crystal; system; functional; remark; result
InAs (F-43m) with Ca on 6.25% of the In sites (1.1×10²¹ cm⁻³); periodic array of neutral dopants, at the undoped r2SCAN+rVV10 lattice; DFT (r2SCAN); not checked against measurements; "direction-averaged linear strain of the lattice at zero stress 0.479 %; linear lattice strain per unit dopant concentration 4.31 Å^3; calculated band gap change due to dopant-induced lattice strain alone -0.079 eV"
2H-WS2 (P63/mmc) with F on 2.08% of the S sites (7.7×10²⁰ cm⁻³); bulk layered crystal, periodic array of neutral dopants, at the undoped r2SCAN+rVV10 lattice, site symmetry m; r2SCAN+rVV10; "not checked against measurements; another form is close in energy, and other methods may prefer it"; "direction-averaged linear strain of the lattice at zero stress -0.089 %; strain along the c axis if the cell were allowed to relax -0.069 %; strain ⊥ c expected on cell optimisation -0.099 %; linear lattice strain per unit dopant concentration -1.16 Å^3; calculated band gap change due to dopant-induced lattice strain alone -0.002 eV"
2H-MoTe2 (P63/mmc) doped on the Te site to S/(S + Te) = 6.25% (1.6×10²¹ cm⁻³); bulk layered crystal, periodic array of neutral dopants, at the undoped r2SCAN+rVV10 lattice; r2SCAN+rVV10; not checked against measurements; "direction-averaged linear strain of the lattice at zero stress -0.526 %; strain along the c axis if the cell were allowed to relax -0.087 %; strain ⊥ c expected on cell optimisation -0.745 %; linear lattice strain per unit dopant concentration -3.24 Å^3; calculated band gap change due to dopant-induced lattice strain alone 0.015 eV"
BP (F-43m) with C on 6.25% of the P sites (2.7×10²¹ cm⁻³); periodic array of neutral dopants, at the undoped r2SCAN lattice; DFT (r2SCAN); not checked against measurements; "direction-averaged linear strain of the lattice at zero stress -0.996 %; linear lattice strain per unit dopant concentration -3.72 Å^3; calculated band gap change due to dopant-induced lattice strain alone -0.041 eV"
molybdenum-doped α-Ga2O3, R-3c, with Mo substituting for 1.56% of the Ga atoms (6.5×10²⁰ /cm³); periodic array of neutral dopants, at the undoped r2SCAN lattice; DFT (r2SCAN); not checked against measurements; "direction-averaged linear strain of the lattice at zero stress 0.135 %; strain along the c axis if the cell were allowed to relax 0.125 %; strain ⊥ c expected on cell optimisation 0.141 %; linear lattice strain per unit dopant concentration 2.09 Å^3; calculated band gap change due to dopant-induced lattice strain alone -0.046 eV"
Fd-3m Ge_(1−x)Zn_x with x = 1.56% (6.8×10²⁰ substitutional Zn atoms per cm³); periodic array of neutral dopants, at the undoped r2SCAN lattice; DFT (r2SCAN); -; "direction-averaged linear strain of the lattice at zero stress -0.010 %; linear lattice strain per unit dopant concentration -0.15 Å^3"
Si3Ge:Ga (P-4m2, [Ga] = 1.9×10²⁰ cm⁻³, 1.56% of Ge sites); ordered alloy, periodic array of neutral dopants, at the undoped r2SCAN lattice; DFT (r2SCAN); not checked against measurements; "direction-averaged linear strain of the lattice at zero stress 0.002 %; strain along the c axis if the cell were allowed to relax 0.016 %; strain ⊥ c expected on cell optimisation -0.005 %; linear lattice strain per unit dopant concentration 0.12 Å^3; calculated band gap change due to dopant-induced lattice strain alone -0.001 eV"